F on O's site in amorphous In-Ga-Zn oxide (In:Ga:Zn = 10:1:1), at an O site originally bonded to In at 2.01 Å, In at 2.12 Å, In at 2.14 Å / HISS (remark: a learned potential made the glass; not checked against measurements; one site in one model) / Fermi level, counted upwards from the conduction band minimum, at which the ion takes two electrons and parts into a neutral O vacancy and a distant ion (charge +1) 0.30 eV
Cl on O's site in amorphous In-Ga-Zn oxide (In:Ga:Zn = 5:1:3), at an O site originally bonded to Ga at 1.79 Å, Zn at 1.88 Å, In at 2.10 Å / HISS (remark: a learned potential made the glass; not checked against measurements; one site in one model) / Fermi level, counted upwards from the conduction band minimum, at which the ion takes two electrons and parts into a neutral O vacancy and a distant ion (charge +1) -0.33 eV
O-site Cl in amorphous In-Ga mixed oxide ([In]:[Ga] = 1:1), O site originally coordinated by Ga (1.83 Å) and two In (2.09 and 2.10 Å) / HISS (remark: a learned potential made the glass; not checked against measurements; one site in one model; includes a lasting rearrangement of the glass) / Fermi level, counted upwards from the conduction band minimum, at which the ion takes two electrons and parts into a neutral O vacancy and a distant ion (charge +1) 0.57 eV
O-site Cl in amorphous In-Zn mixed oxide ([In]:[Zn] = 1:2), averaged across sites / r2SCAN (remark: a learned potential made the glass; not checked against measurements; the sites that gave a value needn't be typical; some of the neutral vacancies are shallow in r2SCAN, and may ionise in a larger cell) / Fermi level, counted upwards from the conduction band minimum, at which the ion takes two electrons and parts into a neutral O vacancy and a distant ion (charge +1) 0.74 eV
F on O's site in amorphous In-Zn oxide (In:Zn = 1:5), at an O site originally bonded to Zn at 1.93 Å, Zn at 1.99 Å, Zn at 2.04 Å, Zn at 2.07 Å / DD-PBE0 (remark: a learned potential made the glass; not checked against measurements; one site in one model) / Fermi level, counted upwards from the conduction band minimum, at which the ion takes two electrons and parts into a neutral O vacancy and a distant ion (charge +1) 1.14 eV
O-site F in amorphous In-Zn mixed oxide ([In]:[Zn] = 5:1), O site, d(Zn–O) = 1.87, 1.91 Å and d(In–O) = 2.03 Å in the defect-free cell / DD-PBE0 (remark: a learned potential made the glass; not checked against measurements; one site in one model) / Fermi level, counted upwards from the conduction band minimum, at which the ion takes two electrons and parts into a neutral O vacancy and a distant ion (charge +1) 0.67 eV
O-site F in amorphous Ga-Zn mixed oxide ([Ga]:[Zn] = 1:1), O site, original bond lengths 1.89 Å (Ga) and 1.94, 1.97, 2.05 Å (Zn) / HSE06 (remark: a learned potential made the glass; not checked against measurements; one site in one model; includes a lasting rearrangement of the glass) / Fermi level, counted upwards from the conduction band minimum, at which the ion takes two electrons and parts into a neutral O vacancy and a distant ion (charge +1) -0.09 eV
F_O in a-InGaZnO<sub>4</sub> (cooling rate 3 K/ps), O site, d(Ga–O) = 1.84, 1.86 Å and d(In–O) = 2.20 Å in the defect-free cell / HSE06 (relaxed in HSE06) (remark: a learned potential made the glass; not checked against measurements; one site in one model) / Fermi level, counted upwards from the conduction band minimum, at which the ion takes two electrons and parts into a neutral O vacancy and a distant ion (charge +1) 0.44 eV